First-principles data

Formula  Space group  System  Functional  Remark  Result  experimental value
Ti₁₂BCSi₄  P-62m  -  PET-OMat-S (machine-learned potential)  -  second-order elastic constant C44 107.9 GPa; highest Γ-point phonon frequency of the simulation cell 588.8 1/cm; ΔH_mix relative to Ti₆BSi₂ (P-62m) and Ti₆CSi₂ (P-62m) -1.756 meV/atom; VRH Poisson's ratio 0.239; longitudinal wave velocity of the polycrystalline aggregate 7.769 km/s; vt (polycrystal) 4.551 km/s  -
CsI₃  Pnma  (001) surface, slab thickness = 5.2 Å  MS2  -  ionization energy 6.4 eV  -
PdCoPt₆Si₈  Pm  -  r2SCAN meta-GGA  -  electronic density of states near the Fermi level (within about 0.4 eV) 0.243 states/eV per atom; ΔH_mix relative to Pt₃PdSi₄ (P21/m) and Pt₃CoSi₄ (P21/m) 3.032 meV/atom  -
PdK₂As₂  Cmcm  (100) surface, slab thickness = 6.6 Å  PET-MAD-S 1.6 (machine-learned potential)  -  surface energy 0.2 J m⁻²  -
rock-salt SiC  -  (001) surface, slab thickness = 12.2 Å  GGA-PBE  -  calculated bandgap energy 0.0 eV  bulk SiC (4H, P63mc): band gap = 3.27 eV (indirect)
TaHfC₂  R-3m  (11-20) surface, slab thickness = 4.8 Å  DFT-LDA  doubtful  electronic density of states near the Fermi level (within about 0.2 eV) 0.519 states/eV per atom  -
ordered In₀.₅Ga₀.₅N  R3m  neutral v(N) (next to 3 Ga and 1 In), 28-site supercell, all Δμ = 0 relative to the elemental phases  revPBE  doubtful: it includes the strain energy of another functional's geometry  energy of formation 2.1 eV  -
PtNiS2  R3m  -  SCAN  -  calculated bandgap energy 0.0 eV  -
Al₂Nb₃HfC₂  P3m1  neutral Nb(Hf), 32-site supercell, all Δμ = 0 relative to the elemental phases  rev-vdW-DF2  doubtful: it includes the strain energy of another functional's geometry  energy of formation 0.5 eV  -
MoVN₂  P-6m2  -  PET-OMAD-S (machine-learned potential)  -  atomic volume 9 Å³/atom  -
ordered Mg₀.₇₅Zn₀.₂₅O  R-3m  (11-20) surface, slab thickness = 7.5 Å  GGA-PBEsol  -  conduction band minimum below the vacuum level 3.3 eV  -
Mo₄SeS₃Te₄  -  sheet  GLLB-SC  -  conduction-band effective mass 0.66 m₀  -
NiRuSi₄  P4/mmm  -  GGA-PBE  -  unit-cell edge length a 3.886 Å; unit cell dimension c 5.667 Å  -
SiGe3O8  P3m1  -  GGA-PBEsol  doubtful: the cell and its end members may not have kept one structure  ΔH_mix relative to SiO₂ (P63/mmc) and GeO₂ (P63/mmc) 8.988 meV/atom  -
AlGa₂P₂As  P3m1  (11-20) surface, slab thickness = 7.8 Å  PW91  -  conduction band minimum below the vacuum level 4.1 eV  -
Au₄V  I4/m  (110) surface, slab thickness = 4.5 Å  GGA-PBEsol  -  magnetic moment per atom 0.5 μB/atom  -
delafossite CuInO2  R-3m  (11-20) surface, 8.3 Å film  GGA-PBEsol  -  ionization energy 4.6 eV  -
GeBi₂I₂  R-3m  sheet, 1-layer slab  DFT-LDA  -  cleaving energy 0.2 J m⁻²  -
ScGaAl2N4  Pm  Cd substituting for Al (site 2 of 2), 1 in 8  DFT-LDA  doubtful: the moment doesn't fit the electron count, so bands are partly filled on this k-mesh  total magnetization of the cell 0.746 μ_B; largest single-site spin moment (m_max) 0.190 μ_B  -
CoP₂  P2₁/c  (010) surface, slab thickness = 5.5 Å  PET-MAD-S 1.6+D3(BJ) (machine-learned potential)  -  surface energy 2.0 J m⁻²  -
TiLaSi₂  Pmn2₁  (110) surface, slab thickness = 10.1 Å  PET-OMat-S (machine-learned potential)  -  surface energy 0.9 J m⁻²  -
Sn₂Ni₃Sb₂  C2/m  -  GGA-PBE  -  electronic density of states near the Fermi level (within about 0.2 eV) 0.463 states/eV per atom  -
GaAl3PSbAs2  Pm  -  PET-OMAD-S (machine-learned potential)  -  longitudinal wave velocity of the polycrystalline aggregate 5.238 km/s; vt (polycrystal) 2.914 km/s; ΘD (elastic) 336.9 K  -
delta-MoN  P6₃mc  neutral v(Mo) (site 2 of 2), supercell of 32 atoms, under nitrogen-rich conditions  GGA-PBEsol  -  energy of formation 0.2 eV  -
CdLi  R-3m  (10-10) surface, slab thickness = 5.2 Å  GGA-PBEsol  -  work function 3.6 eV  -
Sn₂GeSi₃N₈  C2  neutral Ge(Si) (site 1 of 2), 28-atom simulation cell  HSE03  -  calculated largest gap near EF 2.771 eV; calculated HOMO-LUMO gap 2.771 eV  -
YGaO₃  R-3c  -  GGA-PBE  -  highest Γ-point phonon frequency of the simulation cell 669.1 1/cm  -
ZnHgCdTe₃  Cm  -  GGA-PBE  -  Voigt–Reuss–Hill shear modulus 15.62 GPa; Hill Young's modulus EH 41.05 GPa; VRH Poisson's ratio 0.314; longitudinal wave velocity of the polycrystalline aggregate 3.055 km/s; vt (polycrystal) 1.589 km/s; ΘD (elastic) 163.3 K  -
AlIn₂Sb₂As  Imm2  (010) surface, slab thickness = 13.3 Å  r2SCAN meta-GGA  -  conduction band minimum below the vacuum level 3.9 eV  -
SrBa₂Si₆  P-1  -  GGA-PBEsol  -  unit-cell edge length a 4.020 Å; b-axis lattice constant 5.138 Å; unit cell dimension c 10.59 Å  -
Sn₃Zr₃N₈  R-3m  -  PBEsol0  -  calculated bandgap energy 1.8 eV  -
NbTaGeSe  P1  -  GGA-PBE  -  ΔH_mix relative to Nb₂GeSe (Imm2) and Ta₂GeSe (Imm2) -1.849 meV/atom  -